Computed values

compound; case; theory; remark; minimum removal energy over the sites sampled, any ligands coming from the surface [eV]
initially clean Nb(110) after adsorption of 9.8 Br atoms per nm²; removal of one surface atom as Nb(g), surface unit cell of 0.92 nm²; rev-vdW-DF2//r²SCAN+rVV10; "not checked against measurements; an upper bound"; 6.99
4H-SiC(0001), with one H on each top Si atom, after adsorbing 4.1 HF per nm²; removal of one surface atom as SiHF2(g), 0.98 nm² cell; RPBE//r²SCAN+rVV10; "not checked against measurements; a rebuilt layer, which a real surface needn't reach; an upper bound; on the hexagonally stacked one of this polytype's two terraces"; 3.39
initially bare diamond(100), with symmetric dimers (2×1), after adsorbing 4.0 HCl per nm²; removal of one surface atom as CCl(g), surface unit cell of 1.01 nm²; HSE06//r²SCAN+rVV10; "not checked against measurements; an upper bound; r2SCAN+rVV10's magnetism here may be an artefact"; 8.90
initially clean Au(100) after adsorption of 3.0 F atoms per nm²; removal of one surface atom as Au(g), surface unit cell of 1.34 nm²; RPBE//r²SCAN+rVV10; "not checked against measurements; an upper bound"; 2.74
Ge(111), with one H on each top Ge atom, after adsorbing 1.6 HF per nm²; removal of one surface atom as GeF2(g), 1.25 nm² cell; rev-vdW-DF2//r²SCAN+rVV10; "not checked against measurements; a rebuilt layer, which a real surface needn't reach; an upper bound"; 2.08
initially bare ZrN(100) after substitution of 2.4 N per nm², each by 2 O; removal of one surface atom as NO(g), surface unit cell of 0.84 nm²; RPBE//r²SCAN+rVV10; "not checked against measurements; a rebuilt layer, which a real surface needn't reach; an upper bound"; 7.23
(110) face of W carrying half a monolayer of O adatoms in threefold hollows with 2×1 periodicity, following adsorptive uptake of 14.2 Cl per nm²; removal of one surface atom as WCl3(g), surface unit cell of 1.13 nm²; RPBE//r²SCAN+rVV10; "not checked against measurements; a rebuilt layer, which a real surface needn't reach; an upper bound"; 1.58
initially bare rutile GeO2(110), after replacing 3.7 O per nm² by 2 Br each; removal of one surface atom as GeBr4(g), 1.07 nm² cell; rev-vdW-DF2//r²SCAN+rVV10; "not checked against measurements; a rebuilt layer, which a real surface needn't reach; an upper bound; sensitive to the slab's thickness; this coverage is unstable against its neighbours, or a lower structure was missed"; 0.74